{"formula": "HfPtGa6", "sg": "R-3m", "case": "neutral Hf interstitial, 32-atom cell", "xc": "r²SCAN", "largest displacement of a host atom [Å]": 0.592}
{"formula": "TaTi3V4Si4", "sg": "I4mm", "xc": "GGA-PBEsol", "remark": "doubtful", "TaVSi–TiVSi mixing energy (P4/nmm endmembers as reference) [meV atom⁻¹]": -15.29}
{"formula": "Ag3Pd4Ni", "sg": "Fmmm", "xc": "PBEsol+DMFT", "largest screened d-shell local moment in the paramagnetic phase [μ_B]": 0.858, "maximum equal-time d-shell moment [μ_B]": 1.041}
{"formula": "In4GaNAs4", "sg": "I-4", "xc": "HSE", "calculated direct band gap [eV]": 0.367}